Simulation summary

* adsorbate-free Mo (110) facet, C atom (bonded to 2 H, C and P) of intact adsorbed BuPO3H2, adsorbed at a surface density of 0.65 × 10¹⁴ per cm²: r²SCAN on r²SCAN+rVV10 geometries (remark: a charge-transfer final state, so the main line may lie higher) Bader charge of C (with the core hole, counting its charge) -1.40 e, adsorbate's gain of Bader electrons with the core hole (which overstates the charge transfer) 0.41
* clean β-Si₃N₄(0001) surface, C atom (bonded to N and 3 C; C-N 1.51 Å, C-C 1.52 to 1.53 Å) of intact adsorbed SiH2(NHtBu)2, adsorbed at a surface density of 0.67 × 10¹⁴ per cm²: r²SCAN on r²SCAN+rVV10 geometries (remark: the surface is metastable, as it has a lower form; partly dissociated, with a bond stretched by over 18%; at best metastable, as a reacted form is lower) Bader charge of C (ground state) 0.37 e, Bader charge of C (with the core hole, counting its charge) -0.69 e, adsorbate's gain of Bader electrons with the core hole (which overstates the charge transfer) 0.16
* α-Al2O3 (R-3c), C on Al's site next to Ca on Al's site, charge -2, atom: C with 2 O at 1.32 to 1.40 Å, 1 Al at 2.25 Å and 1 Ca at 2.79 Å, part of the defect: r²SCAN Bader charge of C (ground state) 1.04 e
* adsorbate-free wurtzite-type ZnO(101̄0), C atom (in C2H6N; bonded to 3 H and N; one of 2 alike) of the adsorbed product of the step SiH(NMe2)3 → SiH(NMe2)2* + NMe2*, adsorbed at a surface density of 0.75 × 10¹⁴ per cm²: r²SCAN on r²SCAN+rVV10 geometries (remark: the product may have lower forms) Bader charge of C (ground state) 0.35 e, Bader charge of C (with the core hole, counting its charge) -0.77 e, adsorbate's gain of Bader electrons with the core hole (which overstates the charge transfer) 0.21, range of the initial-state C 1s shifts over the like atoms (highest less lowest) 0.06 eV
* a-HfO₂ (6.7 OH/nm²), C atom (in C2H6ClSi; bonded to 3 H and Si; one of 2 alike) of reacted SiMe2Cl2 (split into C2H6ClSi (on O) and Cl (on Hf)), adsorbed at a surface density of 0.84 × 10¹⁴ per cm²: r²SCAN on r²SCAN+rVV10 geometries (remark: one small patch, and a learned potential made the glass; other products may be lower) Bader charge of C (ground state) -0.76 e, Bader charge of C (with the core hole, counting its charge) -1.42 e, adsorbate's gain of Bader electrons with the core hole (which overstates the charge transfer) 0.10
* trigonal Nb₂N (#162), Cᵢ diffusion, kick-out geometry at rest (C replaces N, which is ejected), at the highest saddle point of 3D diffusion, 4 nearest-neighbour Nb, N host atoms relaxed off their sites: r²SCAN Bader charge of C -1.58 e, Bader volume of C 11.4 Å³
* an extra C atom in amorphous Ti35Al15N50, in one cell, at the highest saddle of the easiest endless path, with nearby atoms N 1.41, N 1.41, Ti 2.08, Ti 2.24, Ti 2.51 Å away: r²SCAN (remark: a learned potential made the glass) Bader charge of C 0.20 e, rough partial volume of C 3.8 Å³, largest displacement of a host atom (one of N) 1.08 Å
* 4H-SiC, Al–F complex (Al_Si–F_C), 4H polytype, charge 0, on the C site with 4 Si at 1.89 Å and the Si site with 4 C at 1.89 to 1.90 Å, atom: C with 3 Si at 1.85 to 1.86 Å and 1 Al at 1.93 Å, 1.9 Å from the defect: r²SCAN Bader charge of C (ground state) -2.78 e, change in the Bader charge of C (from the perfect crystal) -0.05 e